Computed values

hydroxylated α-Al2O3(0001), with 15.3 bridging OH per nm², band of the bend of OH bonded to two Al (the highest in wavenumber of 3 such; 5 modes per cell) at the reacting site before the step O-H* + MoCl5 → O-MoCl4* + HCl, 1.4 nm² cell / r2SCAN+rVV10 (remark: not checked against measurements) / IR band intensity per simulation cell (electric field along the surface normal) 62 km/mol
Si(001)-2×1 with adsorbed H on all spectator sites, band of the symmetric Si-H stretch of SiH2 bonded to Ge and Si (one mode per cell) at the reacting site after the step Si2H6(g) → Si2H5* + H* (at the two atoms of one dimer (bare Si and bare Ge)), cell area 2.4 nm² / DFT-PBEsol (remark: not checked against measurements; the product may have lower forms) / IR band intensity per simulation cell (electric field along the surface normal) 4.9 km/mol
amorphous SiO2 with 4.1 OH per nm², band of the bend of OH bonded to Si (the 4th highest in wavenumber of 4 such; 4 modes per cell) at the reacting site before the step O-H* + HfCl4 → O-HfCl3* + HCl, 1.5 nm² cell / DFT-PBEsol (remark: not checked against measurements; one small patch, and a learned potential made the glass) / IR band intensity per simulation cell (electric field along the surface normal) 110 km/mol
(1̄11) facet of monoclinic HfO₂ hydroxylated to 2.3 terminal and 2.3 bridging OH sites per nm², band of the bend of OH bonded to two Hf (the highest in wavenumber of 4 such; one mode per cell) at the reacting site before the step (O)2HfCl2* + H2O → (O)2HfCl(OH)* + HCl (earlier: HfCl4 binds at O-H and loses Cl as HCl, then the grafted group loses Cl as HCl to another O-H), cell area 1.3 nm² / DFT-PBEsol (remark: not checked against measurements) / IR band intensity per simulation cell (electric field along the surface normal) 0.6 km/mol
Ge(100)-(2×1) surface made up of H–Ge–Ge–OH dimers with all OH groups on one side of the row, band of the Ge-O stretch of OH bonded to Ge (2 modes per cell) at the reacting site before the step O-H* + Hf(NEtMe)4 → O-Hf(NEtMe)3* + HNEtMe, cell area 1.3 nm² / DFT-PBEsol (remark: not checked against measurements) / IR band intensity per simulation cell (electric field along the surface normal) 52 km/mol
β-Si₃N₄(0001) covered with NH₂ (6.0 nm⁻²) and NH (6.0 nm⁻²), band of the antisymmetric deformation of CH3 bonded to N (mixed with the antisymmetric deformation of CH3 bonded to C; scissor of CH2 bonded to C and N; 6 modes per cell) at the reacting site after the step N-H* + Hf(NEtMe)4 → N-Hf(NEtMe)3* + HNEtMe, cell area 1.5 nm² / r2SCAN+rVV10 (remark: not checked against measurements; the product may have lower forms) / IR band intensity per simulation cell (electric field along the surface normal) 8.6 km/mol
clean Si0.75Ge0.25(001)-2×1, band of the bend of SiH bonded to Ge and two Si (2 modes per cell) at the reacting site after the step SiH4(g) → SiH3* + H* (at the two atoms of one dimer (bare Si and bare Si)), cell area 2.4 nm² / r2SCAN+rVV10 (remark: not checked against measurements; this method's intensities are noisy on Si and Ge, and weak ones by twofold or more; the product may have lower forms) / IR band intensity per simulation cell (electric field along the surface normal) 0.4 km/mol